First-principles data

crystal; space group; functional; density of states N(E) averaged over approximately EF ± 0.2 eV [states/eV per atom]
TaOTe; Pmn2₁; DFT (PBEsol); 0.603